InGaZnO₄ (amorphous, bare surface), O atom (bonded to H and C, and to Ga of the surface; donating an H bond to O) of intact adsorbed hexafluoroacetylacetone (enol), surface concentration Γ = 0.86 nm⁻² by r2SCAN ΔSCF on r2SCAN+rVV10 geometries (remark: not checked against measurements; one small patch, and a learned potential made the glass; at best metastable, as a reacted form is lower; a bond of the surface opens) => core-level O 1s binding-energy shift (relative to O bonded to H and C in gaseous Hhfac) -1.41 eV, initial-state part of the O 1s shift (relative to O bonded to H and C in gaseous Hhfac) 0.23 eV, final-state (screening) part of the O 1s shift (relative to O bonded to H and C in gaseous Hhfac) -1.64 eV